DFT results

Within PBE0@PBE, a 2D sheet of SnPtS2Se2 (+2% in-plane uniaxial strain perpendicular to the shortest lattice vector) is found to have a theoretical smallest direct gap of 2.609 eV.